Simulation summary

baddeleyite-type hafnium oxide, point defect La_Hf, charge +1, spin 1, about C1 symmetry, nucleus: O with 1 O at 2.10 Å and 4 Hf at 2.20 to 2.45 Å, 2.1 Å from the atom with the most spin
functional: r²SCAN on HSE06 geometries
remark: a lower, rearranged state exists
nuclear quadrupole coupling constant of ¹⁷O: -6.43 MHz
N↑ − N↓ in the atom's Voronoi cell: 0.418 electrons

α-quartz SiO2 (P3221), B on Si's site next to P on Si's site, charge +1, spin 1/2, about C1 symmetry, nucleus: O with 1 B at 1.39 Å and 1 Si at 1.61 Å, 2.45 Å from the atom with the most spin
functional: r²SCAN on HSE06 geometries
nuclear quadrupole coupling constant of ¹⁷O: -5.96 MHz
N↑ − N↓ in the atom's Voronoi cell: 0.051 electrons